Computed values

bare β-Si3N4(0001), surface Si atom (bonded to 3 N, and to O of the adsorbate; 0.2 Å below the adsorbate-free surface's top heavy atom; one of 2 alike) beside intact adsorbed dicobalt hexacarbonyl tert-butylacetylene, coverage 0.67 per nm² by r2SCAN+rVV10 (remark: the surface is metastable, as it has a lower form; partly dissociated, with a bond stretched by over 18%; at best metastable, as a reacted form is lower; a bond of the surface opens) => shortest bond length Si-N 1.63 Å, longest bond length Si-N 1.77 Å, bond length Si-O (to the adsorbate) 1.71 Å
Ru(0001) fully covered with fcc-site H, Si atom (in a molecule with no bond to the surface; bonded to 2 N and 2 C) of intact adsorbed SiMe2(NMe2)2, coverage 0.99 per nm² by r2SCAN+rVV10 (remark: at best metastable, as a reacted form is lower) => shortest bond length Si-N 1.75 Å, longest bond length Si-N 1.76 Å, shortest bond length Si-C 1.86 Å, longest bond length Si-C 1.88 Å, height above the adsorbate-free surface's top heavy atom 4.2 Å